Computed values

At the r²SCAN+rVV10 level, VTcI6 (P21/m) shows a ΔHf of -0.49 eV atom⁻¹. At the hybrid DFT (HSE06) level, Cs2NaTaS4 (Fddd) shows a calculated E_gap of 3.81 eV. At the DFT (r2SCAN) level, monoclinic SrNi₂AlO₆ (strontium nickel aluminum oxide) (C2/m, #12) (remark: the magnetic order is undecided) shows a net magnetization of 0.10 Bohr magnetons per atom. At the hybrid DFT (HSE06) level, ThHfO4 (I41/a) shows a calculated direct gap Eg^dir of 6.65 eV.